Ir5Ni2Si2Ge2 in No. 156 by MACE-MPA-0 (machine-learned potential) → elastic modulus C11 300.9 GPa, elastic modulus C12 299.9 GPa, elastic modulus C13 172.7 GPa, elastic modulus C33 301.5 GPa, elastic modulus C44 -8.48 GPa
Hf8Si in I4/mmm by DFT (r2SCAN) → D(E) averaged from about 0.2 eV below to about 0.2 eV above E_F 0.882 states/eV per atom, polycrystalline shear modulus in the Voigt-Reuss-Hill approximation 52.41 GPa, E_Hill 135.7 GPa, elastic modulus C11 186.5 GPa, elastic modulus C12 62.07 GPa, elastic modulus C13 84.91 GPa
LaNiRhSn2 in No. 129, -4.5% biaxial strain in the (001) plane by DFT (PBEsol) → volume per atom 20 A^3/atom
W2Fe6SiGe3 in No. 107, +2.4% biaxial strain in the (001) plane, other dimensions held by DFT (r2SCAN) → theoretical bandgap energy 0.0 eV
RuPt6Ag3 in No. 156 by DFT (PBEsol) → D(E) averaged from about 0.2 eV below to about 0.2 eV above E_F 1.016 states/eV per atom
tellurite (tellurium dioxide), -4.5% biaxial strain in the (001) plane by rev-vdW-DF2 → electron effective mass 0.47 m_0
TaNi7 in P-6m2 by DFT (PBEsol) (remark: without LO-TO splitting) → highest optical phonon frequency at Γ 294 cm-1
RbMgAs in No. 129, on the lattice of RbMgSb by DFT (PBEsol) (remark: doubtful) → direction-averaged hole mass m_h (harmonic mean) 0.822 m_0
K2SCl4Br2 in I4/mmm by DFT (PBEsol) → volume per atom 26 A^3/atom
Ta4Ru2NiAl9 in No. 99 by LDA+SOC → D(E) averaged from about 0.4 eV below to about 0.4 eV above E_F 0.679 states/eV per atom
PtAlNi in No. 156 by SevenNet-0 (machine-learned potential) → polycrystalline shear modulus in the Voigt-Reuss-Hill approximation 32.60 GPa, E_Hill 92.27 GPa, elastic modulus C11 230.7 GPa, elastic modulus C12 178.6 GPa, elastic modulus C13 139.4 GPa, elastic modulus C33 256.1 GPa
Ta2SC in No. 194 by WC → D(E) averaged from about 0.2 eV below to about 0.2 eV above E_F 0.407 states/eV per atom
Pd2Ni3In2 in No. 12 by MACE-MPA-0 (machine-learned potential) → ΔE_f -0.2 eV atom⁻¹
GeSi2O6 in No. 21 by MACE-MPA-0 (machine-learned potential) → volume per atom 15 A^3/atom
MgZn4STe4 in I-4m2 by DFT (PBEsol) → electron effective mass 0.12 m_0
Al4BPAs4 in No. 44, on the lattice of Ga4BPAs4 by TASK → theoretical minimum vertical band gap 1.224 eV